Q: What does HISS give for a Si-on-C antisite defect next to interstitial F (Si_C–F_i) in 4H-silicon carbide (C_k site, net magnetic moment 0 μB when the charge is +3 and 1 μB when it is +2) (remark: one charge is never the lowest (negative U); from an extrapolated curve; such barriers missed their lab check, and real ones can be far lower)?
A: The Marcus activation energy for electron capture by the defect in charge state +3 is 0.06 eV and the activation barrier for capture of a hole at charge +2, Marcus model is 0.02 eV.

Q: What does DFT-HSE06 give for a N-on-O substitution next to interstitial Li (N_O–Li_i) in low quartz (silica) (net magnetization 1 μB (q = -1), 0 μB (q = -2), metastable geometry for q = -1) (remark: one charge is never the lowest (negative U); the pair isn't bound at some charges; one vibration describes it poorly; from an extrapolated curve; such barriers missed their lab check, and real ones can be far lower)?
A: The Marcus activation energy for electron capture by the defect in charge state -1 is 0.26 eV and the activation barrier for capture of a hole at charge -2, Marcus model is 1.68 eV.

Task: estimate the HISS result for a W-on-Hf substitution next to a Hf monovacancy (WHf–VHf) in baddeleyite-type hafnium oxide (net spin moment: 1 μB for charge -1, 0 μB for charge -2) (remark: one charge is never the lowest (negative U); the host also self-traps holes; such barriers missed their lab check, and real ones can be far lower).
Answer: activation barrier for capture of a hole at charge -2, Marcus model 0.03 eV

Q: What does DD-r2SCAN give for Sc on Mg's site in MgO (space group Fm-3m) (net spin 0 μB at charge +1 and 1 μB at charge 0) (remark: the carrier changes its orbital on the way; such barriers missed their lab check, and real ones can be far lower)?
A: The Marcus activation energy for electron capture by the defect in charge state +1 is 0.00 eV.